DFT results

## amorphous InGaZnO_x (In/Ga/Zn molar ratio 10/1/1), O atom (bonded to 2 In and 1 Ga; 3.15 Å from the defect) at interstitial H (charge -1; as a hydroxyl; nearest metals In at 2.4 Å, In at 2.7 Å, In at 2.8 Å, Ga at 2.9 Å and In at 3.4 Å)
r2SCAN meta-GGA results
remark: such values missed their lab check; a learned potential made the glass; the structure isn't a minimum in HSE06; it may ionize in a larger cell; metals trap two of the electrons, and in HSE06 such forms are almost never as stable as charge +1; includes a lasting rearrangement of the glass
¹⁷O quadrupolar coupling constant C_Q: 5.44 MHz
asymmetry parameter of the nuclear quadrupole interaction: 0.64

## the aqueous cleavage of the Zn-Se bond of Zn(OH)(H2O)2-SeH (a cluster model of ZnSe) by water, 3 further explicit waters, in pure water, hydrolysis
ωB97M-V/SMD//B3LYP-D4 results
remark: this method missed its lab check; includes the metal's uptake of water; the metal may hold too few waters
electronic energy of the entrance-channel complex relative to the separated-reactant asymptote: -69.3 kJ mol⁻¹
electronic activation energy ΔE‡ for breaking the Zn–Se bond, referenced to infinitely separated reactants: -16.7 kJ mol⁻¹
electronic energy of the post-reactive complex measured from the reactants at infinite separation: -19.4 kJ mol⁻¹

## single Mo atom adsorbed on the Al(111) surface at a biaxial tensile strain of 3%
transition-state theory on RPBE with r²SCAN+rVV10's prefactor results
remark: not checked against measurements; functionals disagree on its spin; the prefactor is assumed, and may be tenfold off; only a scale, as the barrier is under 3 kT
rate per path of the adatom exchange mechanism with a surface-layer atom at 250 °C: 9.7e+11 s⁻¹
rate per path of the adatom exchange mechanism with a surface-layer atom at 400 °C: 1.6e+12 s⁻¹

## adsorbate-free (111) surface of CoSi$_2$ with Si/Co/Si as its top three atomic layers, F atom (bonded to Mo, and to Si of the surface; one of 3 alike) of intact adsorbed MoF6, coverage 0.91 per nm²
r²SCAN on r²SCAN+rVV10 geometries results
remark: partly dissociated, with a bond stretched by over 18%; at best metastable, as a reacted form is lower
ground-state partial charge on F from Bader analysis: -0.87 e
Bader atomic charge q(F) in the core-hole final state, hole charge counted: -0.11 e
Bader electron gain ΔN of the adsorbate in response to core ionization (overestimates the transferred charge): 0.53
difference between the highest and lowest initial-state F 1s shifts of like atoms: 0.14 eV

## non-crystalline AlN, reaction Al-N + CH3OH → Al-OCH3 + H-N of one molecule with one Al-N bond, at one 1.92 Å bond picked as typical, with the attacked Al bonded to 4 N, and the leaving N to 4 Al at angles of 102°, 106° and 124° to the bond, in the product
r²SCAN+rVV10 results
remark: a learned potential made the glass; other bonds change too; the molecule falls apart with no barrier; the attacked bond doesn't fully break
atoms-in-molecules (AIM) charge on the Al undergoing attack: 2.42 e
atoms-in-molecules (AIM) net charge of the leaving nitrogen: -1.98 e
atoms-in-molecules (AIM) net charge of the molecule's oxygen: -1.48 e
transferred-H Bader charge: 0.36 e

## interstitial O near the interface of SiO2 on the polar faces of 4H-SiC, 0.6 Å into the amorphous SiO2 from interface 2, the C face, (000-1), of 4H-SiC against SiO2, bonded to 1 C + 2 Si at charge +2, bonded to 2 Si at charge -2
HSE06 hybrid DFT results
remark: one site in one model; a metastable level; this method missed its lab check
optical charge-transition level from charge -1 to -2, relative to the 4H-SiC VBM: 3.39 eV
E(q = -2, geometry of q = -1) − E(q = -2, relaxed geometry): 0.68 eV
optical charge-transition level from charge -2 to -1, relative to the 4H-SiC VBM: 1.95 eV
E(q = -1, geometry of q = -2) − E(q = -1, relaxed geometry): 0.75 eV
ΔQ between the relaxed geometries of charge states -1 and -2: 2.3 amu^½ Å

## monoclinic (P21/c) ZrO2 with La on 6.25% of the cation sites and compensating vacancies on 1.56% of the O sites, clamped to the polar phase's (001) plane at -2% biaxial strain, in its own lowest orientation, one quasi-random Zr30La2O63 cell
DFT-LDA results
remark: not checked against measurements
energy referenced to the polar Pca21 film: -2.0 meV per formula unit

## shorted MIM capacitor with a wurtzite Al$_{0.86}$Sc$_{0.14}$N(0001) dielectric and Rh(111) electrodes, 8 cation planes thick, ordered alloy with zigzag chains of the rarer cation, fcc Rh strained to fit the film, abrupt single-domain model, at the interface that the polarization points toward
r²SCAN+rVV10 results
remark: not checked against measurements
2D density of N(film)···Rh(electrode) close contacts: 1.6 per nm²
smallest interatomic separation between film-side N and electrode-side Rh: 2.40 Å
average N(film)–Rh(electrode) contact distance: 2.40 Å
2D density of Al(film)···Rh(electrode) close contacts: 23.0 per nm²
smallest interatomic separation between film-side Al and electrode-side Rh: 2.47 Å
average Al(film)–Rh(electrode) contact distance: 2.76 Å

## bare (110)-oriented molybdenum surface, ordered monolayer of the thiol C6HF5S (R-SH → RS* + ½ H2, R = pentafluorophenyl), 3.58 molecules per nm², 2 per cell
rev-vdW-DF2 results
mean number of surface anchoring bonds: 3 per molecule
average S–Mo bond length (molecule–surface): 2.47 Å

## amorphous InGaZnO_x (In/Ga/Zn molar ratio 2/1/2), O atom (bonded to 2 In and 1 Ga; 3.16 Å from the defect) at an O vacancy (charge +2; the missing O was bonded to 1 In, 1 Ga and 1 Zn; nearest metals Ga at 1.9 Å, Zn at 2.0 Å, In at 2.6 Å, Ga at 3.3 Å and Ga at 3.3 Å)
r2SCAN meta-GGA results
remark: not checked against measurements; a learned potential made the glass; includes a lasting rearrangement of the glass; without the cell's charged background, about 0.2 eV higher per unit of positive charge; with the core hole its sign may differ
O 1s binding energy shift in the initial-state approximation, relative to the O mean in the pristine film: 0.22 eV
initial-state contribution to the O 1s binding energy shift, referenced to the same atom with no defect present: 0.23 eV

## Ge substituted at the Ta position in non-crystalline Ta$_4$N, mean over sites
r2SCAN meta-GGA results
remark: not checked against measurements; a learned potential made the glass; other atoms move most in some hops; some hops don't start from their lowest state; some hops differ from the host atom's; sites were chosen for an easy hop of the host's atom
vacancy-mechanism activation energy referenced to Ta self-diffusion, ΔE$_m$ − E$_b$ with E$_b$ positive for attraction: -0.13 eV

## amorphous In-Ga-O with In:Ga = 1:1, Ga atom (bonded to 4 O; 3.26 Å from the defect) at interstitial H (charge -1; as a hydroxyl; nearest metals Ga at 2.3 Å, Ga at 2.6 Å, In at 2.6 Å, Ga at 2.7 Å and In at 2.7 Å)
LAK on r²SCAN geometries results
remark: such values missed their lab check; a learned potential made the glass; metals trap two of the electrons, and in HSE06 such forms are almost never as stable as charge +1; includes a lasting rearrangement of the glass
gallium-71 quadrupolar coupling C_Q: 18.5 MHz

## GaAs (space group F-43m), Cu interstitial at the As core of the perfect 60° dislocation, Burgers vector 1/2⟨110⟩, line along ⟨110⟩, glide plane (111), core structure: glide set, with a 5/7 ring and a single period, one defect per 16.0 Å of line
HSE06 on r²SCAN geometries results
remark: not checked against measurements
equilibrium charge state q at the dislocation core for E$_F$ = E$_{VBM}$ + E$_g$/2: 1 e
most stable charge state in the bulk with the Fermi level at mid-gap: 1 e

## amorphous In-Ga-Zn oxide (In:Ga:Zn = 3:2:1), O atom (bonded to 2 In and 2 Ga; 2.43 Å from the defect) at an O vacancy holding two H (charge +2; as one H on metal and a hydroxyl; the missing O was bonded to 2 In and 2 Ga; nearest metals Ga at 1.7 Å, In at 2.3 Å, In at 2.4 Å, Ga at 2.6 Å and In at 3.5 Å)
HSE06 on r²SCAN geometries results
remark: such values missed their lab check; a learned potential made the glass
¹⁷O quadrupolar coupling constant C_Q: -2.17 MHz

## 4H-SiC(0001):OH, with a 1:1 ratio of OH to top-layer Si atoms, ordered monolayer of the silanetriol C2H8O3Si (O-H* + R-Si(OH)3 → O-Si(OH)2R* + H2O, R = ethyl), 4.88 molecules per nm², 2 per cell
rev-vdW-DF2 results
remark: this kind of calculation missed its lab check; on the hexagonally stacked one of this polytype's two terraces; such changes were mostly too negative; the silanes aren't cross-linked; the uncoated slab has two close forms, which differ in work function
work function shift ΔΦ on coating (vacuum-level step, excluding band bending): -0.17 eV

## SiCl$_3$* → SiCl$_2$* + Cl* on Si-terminated HfSi(210) (b < c < a)
optB88-vdW//rev-vdW-DF2 results
remark: the same calculation in rev-vdW-DF2 missed its lab check
activation barrier relative to the adsorbed reactant: 0.07 eV